{"formula": "4H-CSi", "case": "H_i–Va_Si pair, 4H polytype, charge -2, spin 1/2, on the quasi-cubic site of Si, about C1 symmetry, nucleus: C with 3 Si at 1.78 to 1.79 Å, 3.39 Å from the atom with the most spin", "xc": "DFT-HSE06", "principal ¹³C hyperfine coupling constant of smallest magnitude [MHz]": 8.88, "intermediate-magnitude principal value of the ¹³C hyperfine tensor [MHz]": 9.00, "A(¹³C) principal value (largest in magnitude) [MHz]": 25.0, "core-polarization correction to the ¹³C Fermi-contact hyperfine coupling [MHz]": -5.73}